## H interstitial near the amorphous HfO2/amorphous SiO2 interface, 0.7 Å from interface 2 in a-SiO2, bonded to 1 O for q = +1 and to 1 Hf for q = -1
hybrid DFT (HSE06) results
remark: one site in one model; a metastable level; the H stays a proton, with its electrons on the stack's own atoms; its depth differs with its charge; this method missed its lab check
transition level above valence band of amorphous HfO2 (+1/0): 5.25 eV
transition level below conduction band of amorphous HfO2 (+1/0): 0.30 eV
transition level above valence band of amorphous SiO2 (+1/0): 5.72 eV
transition level below conduction band of amorphous SiO2 (+1/0): 1.75 eV
transition level above valence band of amorphous HfO2 (0/-1): 2.33 eV
transition level below conduction band of amorphous HfO2 (0/-1): 3.23 eV